[rev-vdW-DF2] hydroxylated (-111) surface of monoclinic HfO2 with 2.3 terminal OH/nm² and 2.3 bridging OH/nm², band of the skeletal bend at C bonded to two C and N (mixed with the Hf-N stretch of NH bonded to C and Hf; skeletal bend at Hf bonded to N and six O; the 4th highest in wavenumber of 4 such; one mode per cell) at the reacting site after the step OH* + aniline → NHPh* + H2O, in-plane cell area of 1.3 nm² (remark: such values missed their lab check in r2SCAN+rVV10; the product may have lower forms; less sure, as it couples to atoms that were held): harmonic wavenumber = 352 cm-1
[r2SCAN ΔSCF on r2SCAN+rVV10 geometries] amorphous SiO2 surface with OH at an areal density of 4.1 nm⁻², surface Si atom (bonded to 3 O, and to O of the adsorbate; 1.2 Å below the adsorbate-free surface's top heavy atom) beside reacted CO2 (inserted into a surface Si-O bond), surface concentration Γ = 0.69 nm⁻² (remark: its lab check passed, but had no case like this; one small patch, and a learned potential made the glass; the surface is metastable, as it has a lower form; other products may be lower): core-level Si 2p3/2 binding energy (from the vacuum level of the adsorbate-free surface, calibrated to one measured line) = 109.27 eV, core-level Si 2p3/2 binding-energy shift (relative to the substrate's own line) = 0.41 eV, initial-state part of the Si 2p3/2 shift (relative to the substrate's own line) = 0.18 eV, final-state (screening) part of the Si 2p3/2 shift (relative to the substrate's own line) = 0.23 eV
[GGA-PBEsol] layered hexagonal (held flat) GaN with Zn on 2.08% of the cation sites and O on 2.08% of the anion sites, stress-free, one quasi-random Ga47ZnN47O cell (remark: not checked against measurements): energy relative to the wurtzite phase = 455.4 meV per formula unit
[HSE06 on r2SCAN+rVV10 geometries] wurtzite AlN with Sc on 33.3% of the cation sites, with the dopants confined to every second basal plane, stress-free, Al32Sc16N48 cell, lowest unconstrained path found for polarization reversal in 48 formula units (remark: not checked against measurements): switching barrier = 67.2 meV per formula unit
[ωB97M-V//ωB97X-D3(BJ)] the gas-phase dissociation SiF⁻ → Si⁻ + F (remark: not checked against measurements): dissociation energy at 0 K = 5.59 eV
[scalar-relativistic Hartree-Fock] isolated neutral P–P atom pair, spin-polarized (unrestricted), lowest state found (remark: unlike r2SCAN's): net number of unpaired spins (0.4 Å apart) = 4
[binary-encounter-Bethe (BEB) theory on Hartree-Fock orbitals with an ωB97M-V threshold] gaseous TaCl5(NHMe2), name: pentachloro(dimethylamine)tantalum (remark: not checked against measurements; its ionization threshold is unsure; Hartree-Fock's electronic state may differ from DFT's): peak total electron-impact ionization cross section = 25.9 Å², electron energy at the peak of the ionization cross section = 74 eV
[ωB97X-D3(BJ)] gas-phase silylation reaction WO2Cl2 + SiH4 → WO2(SiH3)Cl + HCl: W-Cl distance (reacting bond in the first reactant) = 2.25 Å, W-Cl Mayer bond order (reacting bond in the first reactant) = 1.09, Hirshfeld charge on the W in the first reactant = 0.78 e, H-Si distance (reacting bond in the second reactant) = 1.48 Å, H-Si Mayer bond order (reacting bond in the second reactant) = 0.96